Computed values

When tBuNH2 adsorbed on hydroxylated monoclinic HfO2(-111), with 2.3 terminal OH and 2.3 bridging OH per nm² (non-dissociative adsorption, θ = 0.76 nm⁻²) is calculated with r2SCAN+rVV10, the deformation energy of the surface is 0.28 eV, the adsorbate deformation energy is 0.06 eV, the adsorbate-surface interaction energy relative to the deformed fragments is -1.95 eV and the nonlocal dispersion contribution to the adsorption energy is -0.41 eV.

When DMATMS adsorbed on the bare Mo(110) surface (non-dissociative adsorption, θ = 0.89 nm⁻²) is calculated with r2SCAN+rVV10 (remark: at best metastable, as a reacted form is lower in r2SCAN+rVV10), the deformation energy of the surface is 0.11 eV, the adsorbate deformation energy is 0.33 eV, the adsorbate-surface interaction energy relative to the deformed fragments is -1.76 eV and the nonlocal dispersion contribution to the adsorption energy is -0.72 eV.

We ran r2SCAN+rVV10 on Sn(OMe)4 adsorbed on hydroxylated α-Al2O3(0001), with 15.3 bridging OH per nm² (non-dissociative adsorption, θ = 0.73 nm⁻²) and found that its deformation energy of the surface is 0.70 eV, its adsorbate deformation energy is 1.52 eV, its adsorbate-surface interaction energy relative to the deformed fragments is -4.30 eV and its nonlocal dispersion contribution to the adsorption energy is -0.65 eV.

We ran r2SCAN+rVV10 on hexafluorobutadiene adsorbed on hydroxylated anatase TiO2(001), with 4.7 terminal OH per nm² (coverage 0.78 per nm², intact) (remark: the real surface's reconstruction is left out) and found that its deformation energy of the surface is 0.02 eV, its adsorbate deformation energy is 0.01 eV, its adsorbate-surface interaction energy relative to the deformed fragments is -0.61 eV and its nonlocal dispersion contribution to the adsorption energy is -0.35 eV.

We ran r2SCAN+rVV10 on SiH4 on unpassivated, bare Cu(110) (non-dissociative adsorption, θ = 0.93 nm⁻²) (remark: at best metastable, as a reacted form is lower in r2SCAN+rVV10) and found that its deformation energy of the surface is 0.05 eV, its adsorbate deformation energy is 1.46 eV, its adsorbate-surface interaction energy relative to the deformed fragments is -2.51 eV, its nonlocal dispersion contribution to the adsorption energy is -0.24 eV, its ΔE_ZPE on adsorption is 0.00 eV and its highest-frequency harmonic mode of the adsorbate is 2211 cm⁻¹.

We ran r2SCAN+rVV10 on ZnMe2 adsorbed on bare RuAl(110) (non-dissociative adsorption, θ = 1.00 nm⁻²) (remark: at best metastable, as a reacted form is lower in r2SCAN+rVV10) and found that its deformation energy of the surface is 0.15 eV, its adsorbate deformation energy is 0.58 eV, its adsorbate-surface interaction energy relative to the deformed fragments is -2.53 eV and its nonlocal dispersion contribution to the adsorption energy is -0.41 eV.

We ran r2SCAN+rVV10 on BH3 adsorbed on TiN(111) with a full monolayer of NH at the next N lattice sites (non-dissociative adsorption, θ = 1.08 nm⁻²) (remark: an idealized termination; a bond of the surface opens) and found that its deformation energy of the surface is 1.00 eV, its adsorbate deformation energy is 1.15 eV, its adsorbate-surface interaction energy relative to the deformed fragments is -3.50 eV, its nonlocal dispersion contribution to the adsorption energy is -0.18 eV, its ΔE_ZPE on adsorption is 0.11 eV and its highest-frequency harmonic mode of the adsorbate is 2297 cm⁻¹.

When AlMe2(OiPr) adsorbed on fluorinated monoclinic ZrO2(-111), with 18.0 F per nm² (coverage 0.75 per nm², intact) is calculated with r2SCAN+rVV10 (remark: the surface is metastable, as it has a lower form; a bond of the surface opens), the deformation energy of the surface is 1.73 eV, the adsorbate deformation energy is 1.17 eV, the adsorbate-surface interaction energy relative to the deformed fragments is -5.03 eV and the nonlocal dispersion contribution to the adsorption energy is -0.58 eV.

When AlHMe2 adsorbed on amorphous SiO2 with 4.1 OH per nm² (non-dissociative adsorption, θ = 0.69 nm⁻²) is calculated with r2SCAN+rVV10 (remark: one small patch, and a learned potential made the glass; the surface is metastable, as it has a lower form; at best metastable, as a reacted form is lower in r2SCAN+rVV10), the deformation energy of the surface is 0.22 eV, the adsorbate deformation energy is 0.26 eV, the adsorbate-surface interaction energy relative to the deformed fragments is -1.84 eV and the nonlocal dispersion contribution to the adsorption energy is -0.19 eV.

We ran r2SCAN+rVV10 on HfCl4 on unpassivated, bare Nb(110) (non-dissociative adsorption, θ = 0.81 nm⁻²) (remark: partly dissociated, with a bond stretched by over 18%; at best metastable, as a reacted form is lower in r2SCAN+rVV10) and found that its deformation energy of the surface is 0.55 eV, its adsorbate deformation energy is 3.76 eV, its adsorbate-surface interaction energy relative to the deformed fragments is -7.69 eV, its nonlocal dispersion contribution to the adsorption energy is -0.74 eV, its ΔE_ZPE on adsorption is 0.00 eV and its highest-frequency harmonic mode of the adsorbate is 286 cm⁻¹.

We ran r2SCAN+rVV10 on atomic Cl adsorbed on amorphous Si3N4 with 4.3 NH2 and 4.3 NH per nm² (adsorbate density 0.86 nm^-2) (remark: one small patch, and a learned potential made the glass; the surface is metastable, as it has a lower form; a bond of the surface opens) and found that its deformation energy of the surface is 2.82 eV, its adsorbate-surface interaction energy relative to the deformed fragments is -5.27 eV, its nonlocal dispersion contribution to the adsorption energy is -0.16 eV, its ΔE_ZPE on adsorption is 0.04 eV and its highest-frequency harmonic mode of the adsorbate is 525 cm⁻¹.

We ran r2SCAN+rVV10 on GaMe3 adsorbed on hydroxylated β-Ga2O3(010), with 5.8 terminal OH and 5.8 bridging OH per nm² (non-dissociative adsorption, θ = 0.73 nm⁻²) and found that its deformation energy of the surface is 0.14 eV, its adsorbate deformation energy is 0.17 eV, its adsorbate-surface interaction energy relative to the deformed fragments is -1.42 eV and its nonlocal dispersion contribution to the adsorption energy is -0.37 eV.

When HfCp(NMe2)3 adsorbed on bare AlN(10-10) (non-dissociative adsorption, θ = 0.59 nm⁻²) is calculated with r2SCAN+rVV10 (remark: partly dissociated, with a bond stretched by over 18%; at best metastable, as a reacted form is lower in r2SCAN+rVV10), the deformation energy of the surface is 1.99 eV, the adsorbate deformation energy is 6.09 eV, the adsorbate-surface interaction energy relative to the deformed fragments is -12.30 eV and the nonlocal dispersion contribution to the adsorption energy is -1.08 eV.

We ran r2SCAN+rVV10 on SiH3(NMe2) adsorbed on bare wurtzite ZnO(10-10) (coverage 0.75 per nm², intact) (remark: at best metastable, as a reacted form is lower in r2SCAN+rVV10) and found that its deformation energy of the surface is 0.42 eV, its adsorbate deformation energy is 1.27 eV, its adsorbate-surface interaction energy relative to the deformed fragments is -3.21 eV and its nonlocal dispersion contribution to the adsorption energy is -0.40 eV.

We ran r2SCAN+rVV10 on TaCl5 adsorbed on Si(110), with one H on each top Si atom (coverage 0.80 per nm², intact) and found that its deformation energy of the surface is 0.04 eV, its adsorbate deformation energy is 0.16 eV, its adsorbate-surface interaction energy relative to the deformed fragments is -0.66 eV, its nonlocal dispersion contribution to the adsorption energy is -0.38 eV, its ΔE_ZPE on adsorption is 0.01 eV and its highest-frequency harmonic mode of the adsorbate is 418 cm⁻¹.

We ran r2SCAN+rVV10 on ZrCl4 adsorbed on the clean GaAs(110) surface (non-dissociative adsorption, θ = 0.74 nm⁻²) and found that its deformation energy of the surface is 0.37 eV, its adsorbate deformation energy is 1.14 eV, its adsorbate-surface interaction energy relative to the deformed fragments is -2.75 eV, its nonlocal dispersion contribution to the adsorption energy is -0.44 eV, its ΔE_ZPE on adsorption is 0.01 eV and its highest-frequency harmonic mode of the adsorbate is 386 cm⁻¹.